HSEsol gives Lu12Zr11PO41N [Cm] a ΔEf of -3.52 eV/atom.